At the r²SCAN level, monoclinic NaHSe (space group #9) shows a calculated bandgap energy of 3.16 eV.

At the r²SCAN level, orthorhombic BaCo3O6 (space group #63) shows a calculated bandgap energy of 0.00 eV.

At the r²SCAN level, ZrVO3(AsO4) (space group R3) shows a formation energy of -2.47 eV/atom.

At the r²SCAN level, tetragonal BaSrCr2O4 (space group #123) shows a formation energy of -2.47 eV/atom.

At the r2SCAN+U+rVV10 level, Ni2PdO3 (space group P-3m1) shows a density ρ of 7.67 g/cm^3 and an energy above the convex hull of competing phases of 171 meV atom⁻¹.

According to r²SCAN, monoclinic IrO2F2 (space group #14) has a V/N of 12.1 Å³/atom.

According to GGA-PBE, orthorhombic CoBrCl (space group #25) has a formation energy of -0.49 eV/atom.

At the r²SCAN level, Ra2CePaO6 (space group C2/m) shows a formation energy of -3.52 eV/atom.